Computed values

Q: What does DFT (r2SCAN) give for the (100) surface plane of WMoC (space group I-4m2, No. 119) (slab thickness = 6.5 Å)?
A: The mean density of states in a window of roughly ±0.2 eV centred on E_F is 0.536 states/eV per atom.